With r²SCAN+U+rVV10, with HSE06's ε∞, we obtain for monoclinic Fe1 K1 O4 Si1 (P2$_1$) a largest longitudinal piezoelectric voltage coefficient of 113.8 mV m/N, a largest coupling of a longitudinal thickness vibration of 11.1 %, a largest coupling of a shear thickness vibration of 7.2 % and a largest harvesting figure e31,f²/ε of 7.4 GPa.
Calculations on rhombohedral Au1 In3 Te5 (R3) with r²SCAN+rVV10 yield a shear modulus of 11 GPa and a Young's modulus of 27 GPa.
With r²SCAN, we obtain for hexagonal As2 In2 Sr1 (P6$_3$/mmc) a net moment of 0.0 μB per atom.
Calculations on a (1 0 -1) slab of monoclinic Ac2 O3 (C2/m) with PBEsol yield a surface energy of 0.8 J/m².
Calculations on GaGe2Si4As (I-4) (temperature: 300) with r²SCAN yield a lattice thermal conductivity along c at 300 K by the Boltzmann equation in r2SCAN of 76.87 W/(m K).
With r²SCAN+rVV10, we obtain for LiCdGa3As4 (P-43m) a volume of 22 Å³ per atom.
With Boltzmann equation in r²SCAN, we obtain for rhombohedral Bi2 Ca7 Sn2 (R-3m) (temperature: 300) a mean lattice thermal conductivity at 300 K by the Boltzmann equation in r2SCAN of 1.63 W/(m K), a lattice thermal conductivity in its worst direction at 300 K by the Boltzmann equation in r2SCAN of 1.32 W/(m K), a ratio of the best direction's lattice thermal conductivity to the worst's at 300 K by the Boltzmann equation in r2SCAN of 1.36, a mean width of the phonons, as a share of their frequency, at 300 K by the Boltzmann equation in r2SCAN of 2.52 % and a share of the lattice thermal conductivity that is tunnelling between modes at 300 K by the Boltzmann equation in r2SCAN of 12.02 %.
With HSE06, we obtain for monoclinic Ga1 Nb2 O8 Sc1 (Cm) a calculated least direct gap of 5.44 eV.
Calculations on half-Heusler TiCoAs (temperature: 300, bands: hse06, carriers: holes, doping: 19) with r²SCAN's bands fitted to HSE06's (with spin-orbit coupling) yield a band gap of the bands used, in HSE06 with spin-orbit coupling of 1.74 eV.
Calculations on monoclinic As1 In3 S3 (Cm) with TASK yield a calculated band gap of 1.6 eV.
With PBEsol, we obtain for orthorhombic Ga5 Ir4 P1 (Pna2$_1$) a shear modulus of 80 GPa and a Young's modulus of 210 GPa.
Calculations on trigonal B4 S1 Se11 W4 (P-3m1) with MPB, on r²SCAN+rVV10 with the gap of HSE06 yield a least pitch of two waveguides at 1550 nm of 1020 nm.